Computed values

formula	space group	measured	theory	remark	result
CdCs<sub>2</sub>GeS<sub>4</sub>	I-4, no. 82	-	HSE06 hybrid DFT	without LO-TO splitting	maximum zone-center phonon frequency (no LO-TO splitting) 380 cm⁻¹
Sc2S3	C2/m	Sc2S3 (Fddd): formation enthalpy -1171.5 kJ/mol (298 K)	GAM	-	E<sub>f</sub> -1.5 eV/atom
Sc<sub>2</sub>CaSrP<sub>2</sub>O<sub>2</sub>	Pm, no. 6	-	r2SCANh	doubtful: the cell and its end members may not have kept one structure	mixing energy relative to SrScPO and CaScPO in the Pmc21 structure 23.86 meV per atom
MgCdZn<sub>2</sub>Te<sub>4</sub> (magnesium cadmium zinc telluride)	I-4, no. 82	-	PET-MAD-S 1.6 (machine-learned potential)	-	E<sub>f</sub> -0.7 eV/atom